Computed values

Q: What does HSE06 give for the tetragonal cadmium tin arsenide (100)/cubic copper(I) iodide (100) interface, lattice match 2 (remark: not checked against measurements)?
A: The valence-band offset (CdSnAs₂ minus CuI) is 0.64 eV and the conduction-band offset (CdSnAs₂ minus CuI) is -1.72 eV.

Task: estimate the r2SCAN+rVV10 with HSE06 band edges result for the ilmenite-type calcium stannate (0001)/titanium dioxide (101) (P4₂/mnm) interface.
Answer: valence-band offset (CaSnO₃ minus TiO₂) 1.72 eV and conduction-band offset (CaSnO₃ minus TiO₂) 3.15 eV

Task: estimate the r2SCAN+rVV10 with HSE06 band edges result for the rhombohedral bismuth selenide (0001)/orthorhombic disilicon dinitride oxide (110) interface.
Answer: valence-band offset (Bi₂Se₃ minus Si₂N₂O) 0.87 eV

Q: What does HSE06 give for the cubic cadmium telluride (110)/tetragonal InGaSb₂(100) [zincblende (110)] interface, lattice match 3 (remark: this method missed its lab check)?
A: The valence-band offset (CdTe minus InGaSb₂) is -0.85 eV and the conduction-band offset (CdTe minus InGaSb₂) is 0.34 eV.

Task: estimate the r2SCAN+rVV10 with HSE06 band edges result for P-4m2 InGaSb2(100) [zincblende (110)] on P-4m2 AlInP2(112) [zincblende (110)].
Answer: valence-band offset (InGaSb₂ minus AlInP₂) 0.73 eV and conduction-band offset (InGaSb₂ minus AlInP₂) -1.35 eV

Q: What does r2SCAN+rVV10 with HSE06 band edges give for the cubic cesium fluoride (100)/orthorhombic Sr₃Sn₂O₇(100) interface?
A: The valence-band offset (CsF minus Sr₃Sn₂O₇) is -2.65 eV and the conduction-band offset (CsF minus Sr₃Sn₂O₇) is 0.56 eV.

Q: What does r2SCAN+rVV10 with HSE06 band edges give for P-4m2 AlInAs2(100) [zincblende (110)] on P2/c ScNbO4(110)?
A: The valence-band offset (AlInAs₂ minus ScNbO₄) is 3.36 eV and the conduction-band offset (AlInAs₂ minus ScNbO₄) is -0.38 eV.

Q: What does r2SCAN+rVV10 with HSE06 band edges give for P63/m Si3N4(0001) on P63/mmc GaSe(0001)?
A: The valence-band offset (Si₃N₄ minus GaSe) is 0.05 eV and the conduction-band offset (Si₃N₄ minus GaSe) is 4.05 eV.

Task: estimate the r2SCAN+rVV10 with HSE06 band edges result for the trigonal hafnium diselenide (0001)/tetragonal Sr₃Ti₂O₇(001) interface.
Answer: valence-band offset (HfSe₂ minus Sr₃Ti₂O₇) -0.18 eV and conduction-band offset (HfSe₂ minus Sr₃Ti₂O₇) -2.64 eV

Q: What does r2SCAN+rVV10 with HSE06 band edges give for 6H SiC(0001)B on P-3m1 SrMg2N2(0001)?
A: The valence-band offset (SiC minus SrMg₂N₂) is -0.91 eV and the conduction-band offset (SiC minus SrMg₂N₂) is -0.94 eV.

Task: estimate the r2SCAN+rVV10 with HSE06 band edges result for the monoclinic Zn₃Mo₂O₉(001)/rhombohedral NaTmS₂(0001) interface (remark: 4f levels left out).
Answer: valence-band offset (Zn₃Mo₂O₉ minus NaTmS₂) -1.51 eV and conduction-band offset (Zn₃Mo₂O₉ minus NaTmS₂) -0.28 eV

Q: What does r2SCAN+rVV10 with dielectric-dependent hybrid r2SCAN band edges give for F-43m GaAs(110) on F-43m CdS(110)?
A: The valence-band offset (GaAs minus CdS) is 1.61 eV.

Task: estimate the r2SCAN+rVV10 with HSE06 band edges result for the rhombohedral GST124(0001)/cubic magnesium sulfide (100) interface.
Answer: valence-band offset (GeSb₂Te₄ minus MgS) 1.23 eV

Task: estimate the r2SCAN+rVV10 with HSE06 band edges result for the rhombohedral NaHoS₂(0001)/hexagonal thallium indium disulfide (0001) interface (remark: 4f levels left out).
Answer: valence-band offset (NaHoS₂ minus TlInS₂) -1.11 eV and conduction-band offset (NaHoS₂ minus TlInS₂) 1.21 eV

Task: estimate the r2SCAN+rVV10 with HSE06 band edges result for the antifluorite potassium sulfide (111)/hexagonal beryllium oxide (101̄0) interface.
Answer: valence-band offset (K₂S minus BeO) 2.86 eV and conduction-band offset (K₂S minus BeO) -3.38 eV

Q: What does r2SCAN+rVV10 with HSE06 band edges give for the orthorhombic cobalt sulfarsenide (120)/tetragonal zinc cyanamide (110) interface?
A: The valence-band offset (CoAsS minus ZnCN₂) is 0.78 eV and the conduction-band offset (CoAsS minus ZnCN₂) is -2.36 eV.